compound & space group & case & method & remark & result \\
\hline
Si(001) with an overlayer of HfSiO4 & - & O atom (bonded to 2 Si at 1.60 Å with an angle of 161°; 6.9 Å into the amorphous HfSiO4 from the interface) in a stack & HSE06 hybrid DFT & one small model of the interface & intrinsic-atomic-orbital (IAO) charge of O (ground state) -0.91 e \\
elementary step SiCl3N(C(CH3)(NCH(CH3)2))(CH(CH3)2)* → SiCl2N(C(CH3)(NCH(CH3)2))(CH(CH3)2)* + Cl* over NiSi2(111) with Si termination & - & - & harmonic transition-state theory on optB88-vdW//rev-vdW-DF2 & the same calculation in rev-vdW-DF2 missed its lab check on barriers; a lower, chelated state may have been missed; the saddle is mainly another motion than the bond's breaking & log10 of the forward rate constant in s⁻¹ (200 °C) 3.6; log10 of the forward rate constant in s⁻¹ (300 °C) 4.9; log10 of the forward rate constant in s⁻¹ (400 °C) 5.8 \\
near-interface V_O, a-Al2O3 on bixbyite In2O3(001) & - & 2.4 Å into the bixbyite In2O3 from interface 1, at a site bonded to 4 In & HISS & one site in one model; a metastable level in HSE06; the same calculation in HSE06 missed its lab check & transition level above valence band of bixbyite In2O3 (+2/+1) 3.53 eV; transition level above valence band of bixbyite In2O3 (+1/0) 3.36 eV \\
a-HfO2 with a surface OH coverage of 6.7 per nm² & - & reaction O-H* + Hf(MeCp)2Me(OMe) → O-Hf(MeCp)2Me* + MeOH (Hf(MeCp)2Me(OMe) = methoxo(methyl)bis(methylcyclopentadienyl)hafnium) at a full inhibitor layer of butanethiol (bound by BuSH + OH* → C4H9S* + H2O; 3.3 per nm²), less one molecule per cell,, surface cell area 1.19 nm², p = 10 Pa & transition-state theory on r²SCAN+rVV10 & not checked against measurements; one patch of a glass that a learned potential made; with estimated vibrations & Arrhenius activation energy of the reaction from the adsorbed state (250 °C) 0.35 eV; log10 of the prefactor of the reaction from the adsorbed state in s⁻¹ (250 °C) 10.4; log10 of the rate constant of the reaction from the adsorbed state in s⁻¹ (250 °C) 7.0; log10 of the reverse rate constant in s⁻¹ (250 °C) 10.4; Arrhenius activation energy of desorption of the gaseous product (250 °C) 0.60 eV; log10 of the prefactor of desorption of the gaseous product in s⁻¹ (250 °C) 15.7 \\
amorphous-phase InGaZnO4 & - & Ga atom (bonded to 4 O; 3.41 Å from the defect) at an O vacancy (charge +2; the missing O was bonded to 1 In, 1 Ga and 1 Zn; nearest metals Zn at 2.0 Å, Ga at 2.3 Å, In at 2.5 Å, Ga at 3.1 Å and Ga at 3.3 Å) & r2SCAN meta-GGA & such values missed their lab check; a learned potential made the glass & quadrupole coupling C_Q of ⁷¹Ga 17.6 MHz; field-gradient asymmetry η 0.42 \\
corundum (Al2O3) & - & v_O–Mg_Al complex, charge -1, atom: Mg with 5 O at 1.96 to 2.19 Å, part of the defect & r²SCAN ΔSCF & such values missed their lab check, which had only other elements; the frozen core may make Mg's shifts 10 to 20% too large & core-level Mg 2p binding-energy shift (relative to Mg on Al's site at charge -1) -0.07 eV; initial-state part of the Mg 2p shift (relative to Mg on Al's site at charge -1) 0.28 eV; final-state (screening) part of the Mg 2p shift (relative to Mg on Al's site at charge -1) -0.35 eV \\
homogeneous gas reaction in which SiBr4 and AlH(CH3)2 swap ligands to yield SiHBr3 and Al(CH3)2Br & - & - & ωB97X-D3(BJ) & - & transition-state entropy at 298 K and 1 bar (relative to the separated reactants, singlet path, step 2 of 2) -169.4 J/(mol K); zero-point contribution to the transition-state enthalpy (relative to the separated reactants, singlet path, step 2 of 2) 10.6 kJ/mol \\
gas-phase reaction Si(nPr)F3 → SiHF3 + propene & - & - & transition-state theory on ωB97M(2)//PBE0-D3(BJ) & not checked against measurements & log10 of the high-pressure rate constant in s⁻¹ (200 °C) -24.2; log10 of the high-pressure rate constant in s⁻¹ (300 °C) -17.6; log10 of the high-pressure rate constant in s⁻¹ (400 °C) -13.0 \\
an extra Cu atom in fluorosilicate glass (SiOF) with 7% F & - & Fermi level at mid-gap & PBEsol on r²SCAN geometries & not checked against measurements; the glass is a bond-switching model & most stable charge state 1 e \\
V_O in amorphous In-Ga-Zn-O (In:Ga:Zn = 3:1:1 at. ratio) & - & N = 168 atoms, sample 1 & HISS + transition-state theory with r²SCAN prefactors & a learned potential made the glass; not checked against measurements & activation energy of the defect's diffusivity (charge +2, 100 to 400 °C) 1.76 eV; log10 of the diffusivity's Arrhenius prefactor in cm²/s (charge +2, 100 to 400 °C) 0.0 \\
surface reaction AlH2(acac)(ads) → AlH2(ads) + acac(ads) on Al/Ni-terminated NiAl(110) & - & acac: acetylacetonate & optB88-vdW//rev-vdW-DF2 & the same calculation in rev-vdW-DF2 missed its lab check & activation barrier from the adsorbed reactant 1.25 eV; energy of the transition state relative to the gas-phase reactant -0.60 eV \\
the reaction Ti(NH2)Cl4* → Ti(NH)Cl4* + H* on N/Ti-terminated TiN(100) & - & - & r²SCAN+rVV10//rev-vdW-DF2 & the same calculation in rev-vdW-DF2 missed its lab check & activation barrier from the adsorbed reactant 1.36 eV \\
Al & Fm-3m & Al divacancy & r2SCAN meta-GGA & not checked against measurements & migration volume 0.0 Å³; Vineyard attempt frequency 18 THz; magnitude of the saddle's imaginary frequency 1.5 THz \\
HfZrO4 & P21 & interstitial Zn, an ordered alloy, with the pure elements as reservoirs & HSE06 hybrid DFT & a lower state may be missing; not checked against measurements & formation energy with Fermi level in mid gap 2.88 eV; most stable charge with Fermi level in mid gap 2 e; formation energy with Fermi level at valence band top (charge +2) -2.87 eV; formation energy with Fermi level at valence band top (charge 0) 5.86 eV \\
adsorbate-free W (110) facet & - & surface W atom (bonded to 10 W, and to 3 C of the adsorbate; 0.1 Å above the adsorbate-free surface's top heavy atom) beside intact adsorbed pyridine, surface concentration Γ = 0.88 nm⁻² & PBEsol ΔSCF on r²SCAN+rVV10 geometries & its lab check passed, but had no case like this & core-level W 4f7/2 binding energy (from the Fermi level, calibrated to one measured line) 31.24 eV; core-level W 4f7/2 binding-energy shift (relative to the substrate's own line) -0.15 eV \\
4H-SiC & - & point defect Ti_i, 4H polytype, charge +2, spin 1, about C3v symmetry, nucleus: Si with 4 C at 1.84 to 1.97 Å and 1 Ti at 2.52 Å, 2.52 Å from the atom with the most spin, mean of 3 alike & DD-PBE0 on HSE06 geometries & - & net spin on the atom (in its Voronoi cell) 0.028 electrons \\
As-substituted NbSi2(10-12) (Si-terminated, one Si → As, site depth 0.4 Å) & - & - & rev-vdW-DF2 & this method missed its lab check on pure metals & substitution energy (As taken from gaseous AsH3 minus 3/2 H2, Si returned to solid Si) -1.65 eV; segregation energy (from the like site 4.1 Å deep, negative if this site is favored) -1.08 eV \\
HfF4 adsorbed on Si(100)-(2×1), with one OH and one H on each dimer, and every OH on the same side of the row & - & coverage 0.85 per nm², intact & r²SCAN+rVV10 & - & shortest bond from adsorbate Hf to surface O 2.35 Å; largest change in Hf-F bond length on adsorption 0.076 Å \\
F⁻ production by DEA to gas-phase SiF2I with SiFI as the neutral fragment & - & - & PBE0-D3(BJ)//ωB97X-D3(BJ) & not checked against measurements & thermochemical threshold energy at 0 K 1.44 eV \\
gaseous SnCl2(OiPr) & - & name: dichloro(isopropoxo)tin & ωB97M-V//ωB97X-D3(BJ) & - & Sn 5s share of the extra electron's orbital in the relaxed anion 31 %; Cl 3p share of the extra electron's orbital in the relaxed anion 29 %; Sn 5p share of the extra electron's orbital in the relaxed anion 27 %; O 2p share of the extra electron's orbital in the relaxed anion 8 %; root-mean-square radius of the extra electron's orbital in the relaxed anion 2.1 Å \\
Sr2N & R-3m & r2SCAN structure & r²SCAN with spin–orbit coupling & without dispersion, so weakly bound layers or chains may lie too far apart & mean Fermi velocity 5.20 ×10⁵ m/s \\
adsorbate-free Mo (110) facet & - & surface Mo atom (bonded to 10 Mo, and to Si of the adsorbate; level with the adsorbate-free surface's top heavy atom) beside reacted SiF4 (split into F3Si (on Mo) and F (on Mo)), surface concentration Γ = 0.89 nm⁻² & r²SCAN ΔSCF on r²SCAN+rVV10 geometries & its lab check passed, but had no case like this; other products may be lower & core-level Mo 3d5/2 binding energy (from the Fermi level, calibrated to one measured line) 227.48 eV; core-level Mo 3d5/2 binding-energy shift (relative to the substrate's own line) -0.41 eV; initial-state part of the Mo 3d5/2 shift (relative to the substrate's own line) -0.36 eV; final-state (screening) part of the Mo 3d5/2 shift (relative to the substrate's own line) -0.05 eV \\
Si(CH3)2(NH2)(NHSiH3) + H2O reaction yielding Si(OH)(CH3)2(NH2) + SiH3(NH2) in water & - & non-ionized species at 1 mol·L⁻¹ in pure water, solvent not modeled explicitly & r²SCAN-D4/SMD//B3LYP-D4 & checked against only a few measurements & Gibbs energy of reaction at 25 °C -43.4 kJ/mol \\
bare (0001) face of ruthenium & - & reaction Ta(NMe2)5 → Ta(NMe2)4* + NMe2* (Ta(NMe2)5 = pentakis(dimethylamido)tantalum) at a full inhibitor layer of aniline (bound by aniline → C6H6N* + ½ H2; 1.9 per nm²), less one molecule per cell,, surface cell area 1.57 nm² & r²SCAN+rVV10 & an unconfirmed saddle & Bader charge of the reacting Ta atom at the transition state 2.29 e; Bader charge of the reacting N atom at the transition state -1.07 e \\